{"compound": "thermal ALD of Cu on Cu(111) from Cu(dmap)2, then HCOOH", "system": "doses: 10 Pa for 2 s then 100 Pa for 10 s, with 5 s purges, dmap: 1-dimethylamino-2-propoxide", "method": "a mean-field microkinetic model on rev-vdW-DF2 (worse than guessing on published processes)", "remark": "this model missed its lab check; deposition by the precursor itself is probably false at low temperatures; the precursor already loosens a ligand as it lands; the model has no sink for the precursor's carbon, so any that stays limits growth; unlimited, CVD-like growth from an endless supply of gas", "net Cu GPC at 100 °C [atoms/nm²]": 1000, "net Cu GPC at 200 °C [atoms/nm²]": 14000, "net Cu GPC at 300 °C [atoms/nm²]": 130000, "net Cu GPC at 400 °C [atoms/nm²]": 120000}